Computed values

Compound	Space group	Functional	Result
In4HgP4S	#160	r²SCAN+rVV10	in-plane (ab) hole effective mass 0.40 m₀; hole effective mass along the c axis 2.0 m₀
C15H13N3O2	#2	r²SCAN+rVV10	hole effective mass m_h* at 5° from [100] 15 m₀; effective hole mass along a direction 9 degrees from the crystallographic b axis 35 m₀
HfIn3Y3Se8	#166	r²SCAN+rVV10	in-plane (ab) hole effective mass 0.44 m₀; hole effective mass along the c axis 0.13 m₀
Li3Y3HfS8	R-3m	r2SCAN	in-plane (ab) hole effective mass 2.4 m₀; hole effective mass along the c axis 0.51 m₀